Q: What does HISS give for an N dangling bond bonded to two Si, close to the interface of Si2N2O on (001) Si (0.9 Å into the amorphous Si2N2O from interface 1, total charge 0, reaction: N-H → bare N + H in a nearby bond) (remark: one path at one site in one model; the bonds that change differ from those named; not checked against measurements)?
A: The energy of the initial state relative to the neutral passivated site alone is 0.33 eV and the energy of the transition state relative to the neutral passivated site alone is 3.18 eV.